DFT (r2SCAN) gives the (010) surface plane of monoclinic Ba1 Cu1 Sn1 in C2/m (8.7 Å thick layer) an average nearest-neighbour interatomic distance of 2.732 Å, a z_max − z_min of the slab's atomic positions of 6.739 Å and a shortest interatomic distance d_min of 2.479 Å.

hybrid DFT (HSE06) gives the (100) surface plane of orthorhombic BeSiN2 in Pna21 (10.0 Å thick layer) an average nearest-neighbour interatomic distance of 1.676 Å, a z_max − z_min of the slab's atomic positions of 8.204 Å and a shortest interatomic distance d_min of 1.558 Å.

DFT (r2SCAN) predicts that the (110) surface plane of tetragonal ordered Ta0.2Nb0.8Mo in P4/mmm (6.8 Å thick layer) has an average nearest-neighbour interatomic distance of 2.744 Å, a z_max − z_min of the slab's atomic positions of 4.486 Å and a shortest interatomic distance d_min of 2.733 Å.

DFT (r2SCAN) gives the (010) surface plane of monoclinic Pb3 Se1 Te2 in C2/c (6.7 Å thick layer) an average nearest-neighbour interatomic distance of 3.068 Å, a z_max − z_min of the slab's atomic positions of 4.588 Å and a shortest interatomic distance d_min of 2.995 Å.

DFT (r2SCAN) gives the (001) surface plane of tetragonal Al1 Hf8 in I4/mmm (4.3 Å thick layer) an average nearest-neighbour interatomic distance of 2.863 Å, a z_max − z_min of the slab's atomic positions of 2.032 Å and a shortest interatomic distance d_min of 2.814 Å.

DFT (r2SCAN) gives the (001) surface plane of FeGeO3 clinopyroxene (7.5 Å thick layer) an average nearest-neighbour interatomic distance of 1.791 Å, a z_max − z_min of the slab's atomic positions of 6.372 Å and a shortest interatomic distance d_min of 1.698 Å.

DFT (r2SCAN) gives the (110) surface plane of tetragonal Ir4 Rh5 in I4/mmm (11.4 Å thick layer) an average nearest-neighbour interatomic distance of 2.641 Å, a z_max − z_min of the slab's atomic positions of 9.450 Å and a shortest interatomic distance d_min of 2.613 Å.

DFT (r2SCAN) gives the (11-20) surface of Sc2SbTe in R3m (4.0 Å film) an average nearest-neighbour interatomic distance of 2.800 Å, a z_max − z_min of the slab's atomic positions of 2.759 Å and a shortest interatomic distance d_min of 2.776 Å.

DFT (r2SCAN) predicts that the (11-20) surface plane of hexagonal Lu1 P1 Pt1 in P-6m2 (8.1 Å thick layer) has an average nearest-neighbour interatomic distance of 2.496 Å, a z_max − z_min of the slab's atomic positions of 6.188 Å and a shortest interatomic distance d_min of 2.282 Å.

DFT (r2SCAN) gives the (001) surface of Ag4Zn2Ga5 in C2/m (6.3 Å film) an average nearest-neighbour interatomic distance of 2.713 Å, a z_max − z_min of the slab's atomic positions of 4.959 Å and a shortest interatomic distance d_min of 2.682 Å.

DFT (r2SCAN) gives the (10-10) surface of Sr2RuGa3 in P63/mmc (5.0 Å film) an average nearest-neighbour interatomic distance of 2.775 Å, a z_max − z_min of the slab's atomic positions of 3.652 Å and a shortest interatomic distance d_min of 2.545 Å.

DFT (PBEsol) predicts that a (110) film of Zr5In3 (about 8 Å thick ({101} on the underlying tetragonal axes), with Ga for the outermost In) has an average nearest-neighbour interatomic distance of 2.984 Å, a thickness between the outermost atoms of 5.223 Å and a nearest-neighbour distance from a substitution site to the rest of the slab of 2.961 Å.

DFT (r2SCAN) gives the (001) surface plane of orthorhombic Mo8 Nb3 W1 in Immm (14.2 Å thick layer) an average nearest-neighbour interatomic distance of 2.655 Å, a z_max − z_min of the slab's atomic positions of 12.77 Å and a shortest interatomic distance d_min of 2.430 Å.

DFT (r2SCAN) predicts that the (10-10) surface plane of trigonal Co1 Ni3 Pt2 in P-3m1 (6.8 Å thick layer) has an average nearest-neighbour interatomic distance of 2.475 Å, a z_max − z_min of the slab's atomic positions of 6.116 Å and a shortest interatomic distance d_min of 2.395 Å.

hybrid DFT (HSE06) gives the (010) surface of MgCdSSe in Pm (18.7 Å film) an average nearest-neighbour interatomic distance of 2.486 Å, a z_max − z_min of the slab's atomic positions of 17.08 Å and a shortest interatomic distance d_min of 2.370 Å.

DFT (PBEsol) predicts that the (100) surface plane of tetragonal Cu1 Eu1 O1 Se1 in P4/nmm (5.9 Å thick layer) has an average nearest-neighbour interatomic distance of 2.275 Å, a z_max − z_min of the slab's atomic positions of 4.441 Å and a shortest interatomic distance d_min of 2.180 Å.

DFT (r2SCAN) gives the (11-20) surface of NbW4Mo in P3m1 (4.5 Å film) an average nearest-neighbour interatomic distance of 2.603 Å, a z_max − z_min of the slab's atomic positions of 2.425 Å and a shortest interatomic distance d_min of 2.580 Å.

DFT (r2SCAN) gives the (100) surface plane of monoclinic Au1 In2 Pd8 in C2/m (13.4 Å thick layer) an average nearest-neighbour interatomic distance of 2.719 Å, a z_max − z_min of the slab's atomic positions of 12.47 Å and a shortest interatomic distance d_min of 2.676 Å.

DFT (PBEsol) predicts that the (0001) surface plane of rhombohedral In2 Ti3 in R-3m (4.9 Å thick layer) has an average nearest-neighbour interatomic distance of 2.715 Å, a z_max − z_min of the slab's atomic positions of 3.743 Å and a shortest interatomic distance d_min of 2.692 Å.

DFT (r2SCAN) gives the (110) surface plane of monoclinic Ga2 O7 V2 in C2/m (4.9 Å thick layer) an average nearest-neighbour interatomic distance of 1.803 Å, a z_max − z_min of the slab's atomic positions of 3.979 Å and a shortest interatomic distance d_min of 1.728 Å.

DFT (r2SCAN) gives the (110) surface of TaNb2W8 in C2/m (9.3 Å film) an average nearest-neighbour interatomic distance of 2.633 Å, a z_max − z_min of the slab's atomic positions of 8.623 Å and a shortest interatomic distance d_min of 2.547 Å.

hybrid DFT (HSE06) gives the (100) surface plane of tetragonal Be1 Cd2 Se1 Te2 in I-4m2 (4.2 Å thick layer) an average nearest-neighbour interatomic distance of 2.478 Å, a z_max − z_min of the slab's atomic positions of 3.083 Å and a shortest interatomic distance d_min of 2.344 Å.

DFT (PBEsol) gives a thin (100)-oriented layer of Ga2 Hf1 Y2 (about 14 Å thick, orientation given in the ordered crystal's axes, with lead in place of the outermost gallium) an average nearest-neighbour interatomic distance of 2.830 Å, a thickness between the outermost atoms of 13.61 Å and a nearest-neighbour distance from a substitution site to the rest of the slab of 2.899 Å.

DFT (PBEsol) predicts that the (010) surface plane of orthorhombic Al1 Au4 Pd1 in Amm2 (4.0 Å thick layer) has an average nearest-neighbour interatomic distance of 2.657 Å, a z_max − z_min of the slab's atomic positions of 2.699 Å and a shortest interatomic distance d_min of 2.589 Å.